RuN2 [Pnnm] by WC -> density of states within about 0.4 eV of the Fermi level 0.515 states/eV per atom
BeAl2Te4 [I-4] by DFT (PBEsol) -> hole mass (harmonic mean over directions) 0.294 m_e
ordered Hf0.5Zr0.5SeTe [P3m1], 1/1 superlattice by r2SCAN+D3(BJ) -> calculated band gap 0.0 eV
MnCoN2 [P-4m2], 2/2 superlattice by DFT (PBEsol) -> calculated band gap 0.0 eV
Ni8N [Fm-3m] by HSE06 hybrid DFT -> density of states within about 0.4 eV of the Fermi level 0.393 states/eV per atom, spin polarisation near the Fermi level -70.48 %, largest spin moment on one atom 0.776 μB
Nb3V3Ru2 [Amm2], 1 + 1 superlattice by r2SCAN meta-GGA -> mean distance from V to its 8 nearest neighbours 2.693 Å
B2 MgLi by HSE06 hybrid DFT -> volume 20 Å³ per atom
ordered Zn0.5Cd0.5S0.5Se0.25Te0.25 [C2], 1/1 superlattice by DFT (PBEsol) -> volume 25 Å³ per atom
ZrSnO4 [Cmmm], 1/1 superlattice by SCAN -> mean electron effective mass 0.39 electron masses
RhLiZnGa [P-1], 2/2 superlattice by PET-OMAD-S (machine-learned potential) -> shear modulus (Hill average) 38.62 GPa, Young's modulus (Hill average) 102.7 GPa, Poisson's ratio (Hill average) 0.330, longitudinal speed of sound in a polycrystal 4.500 km/s, transverse speed of sound in a polycrystal 2.269 km/s, elastic Debye temperature 317.7 K
Ti2CuZn3 [R-3m] by PBEsol+DMFT -> calculated band gap 0.0 eV
ordered AlAs0.5P0.5 [P-6m2], 1/1 superlattice by LAK -> formation energy -0.2 eV per atom
Sr2Li2BiSbTe6 [Pm], 1 + 1 superlattice by HSE06 hybrid DFT -> volume 32 Å³ per atom
NiHgGa [P42/mmc] by r2SCAN meta-GGA -> formation energy 0.0 eV per atom
RuWO4 [P-421m], 2/2 superlattice by r2SCAN meta-GGA -> formation energy -1.8 eV per atom
MnCoSi [P63/mmc] by DFT (PBEsol) -> density 7.217 g/cm³, mean distance to the nearest neighbour 2.327 Å, lattice constant a 3.920 Å, lattice constant c 4.909 Å, mean distance from Si to its 11 nearest neighbours 2.468 Å [experimental value: a = 4.03, c = 5.29 Å (hexagonal Ni2In type, 1273 K)]
Ta2Pd5Ir5 [P2/m], 1/1 superlattice by DFT (PBEsol) -> density of states within about 0.4 eV of the Fermi level 0.822 states/eV per atom
ScWFe [Imma] by DFT (PBEsol) -> net magnetic moment 0.1 μB per atom
CaRhSiN [P4/nmm] by PET-OMat-S (machine-learned potential) -> shear modulus (Hill average) 51.62 GPa, Young's modulus (Hill average) 134.8 GPa, elastic constant C11 150.4 GPa, elastic constant C12 76.45 GPa, elastic constant C13 102.3 GPa, elastic constant C33 205.2 GPa
TaTiSi4 [F222], 1/1 superlattice by DFT (PBEsol) -> calculated band gap 0.0 eV
Mg2ScN [R-3m] by HSE06 hybrid DFT -> calculated band gap 0.0 eV
CrCo2In [Fm-3m] by WC -> volume 13 Å³ per atom
Rb4ZnCdPbSn [Cm] by DFT-LDA (remark: doubtful: it includes the strain energy of another functional's geometry) -> formation energy -0.1 eV per atom
CaHfSb2 [R-3m] by PET-OMat-S (machine-learned potential) -> shear modulus (Hill average) 27.80 GPa, Young's modulus (Hill average) 71.77 GPa, elastic constant C11 91.64 GPa, elastic constant C12 33.53 GPa, elastic constant C13 46.14 GPa, elastic constant C33 80.02 GPa
HfZrCoNi [Amm2] by HSE06 hybrid DFT -> calculated band gap 0.0 eV
La2VWN4 [Pmmm], 3/3 superlattice by HISS -> volume 14 Å³ per atom
ordered InAsTe0.5S0.5Se2 [P3m1], 1/1 superlattice by rev-vdW-DF2 -> volume 25 Å³ per atom
Ga2TeSSe [Cc] by PET-OMAD-S (machine-learned potential) -> shear modulus (Hill average) 14.97 GPa, Young's modulus (Hill average) 37.21 GPa, highest zone-centre vibration of the computed cell 343.6 cm⁻¹, Poisson's ratio (Hill average) 0.243, longitudinal speed of sound in a polycrystal 3.149 km/s, transverse speed of sound in a polycrystal 1.835 km/s
ordered InSe0.5S0.5, 2D slab, 2L, parallel, top-layer S over bottom-layer Se by r2SCAN+rVV10 (remark: doubtful) -> electron affinity 4.3 eV
ordered Mo0.5W0.5PtPd [Pmm2], 2/2 superlattice by MACE-MPA-0 (machine-learned potential) -> formation energy -0.3 eV per atom
Zn2HfSnO6 [R3], 2/2 superlattice by r2SCAN meta-GGA -> mean electron effective mass 0.31 electron masses
cubic LaAlO3 [Pm-3m] by rSCAN -> onset of strong absorption (10 per μm) 5.160 eV, reflectance at 589 nm 13.05 %, refractive index at 589 nm 2.131, extinction coefficient at 589 nm 0.000, refractive index at 193 nm 2.174, extinction coefficient at 193 nm 0.777 [experimental value: LaAlO3 (R-3c): refractive index = 2 (single crystal, at 611 nm)]